formula, case, theory, remark, A_iso(⁴³Ca) [MHz], anisotropic ⁴³Ca hyperfine constant b (A∥ = a + 2b) [MHz]
m-zirconium(IV) oxide, "Ta-Ca pair (Ta_Zr–Ca_Zr), charge -2, spin 1/2, about C1 symmetry, nucleus: Ca with 7 O at 2.22 to 2.43 Å, part of the defect, 3.31 Å from the atom with the most spin", DD-PBE0 on HSE06 geometries, the isotropic part lacks core polarization, -0.35, -0.13
GaN (gallium mononitride), "Mg-Ca pair (Mg_Ga–Ca_Ga), charge -1, spin 1/2, about Cs symmetry, nucleus: Ca with 4 N at 2.21 to 2.26 Å, part of the defect, 2.23 Å from the atom with the most spin", PBEsol on HSE06 geometries, the isotropic part lacks core polarization, 1.15, -6.52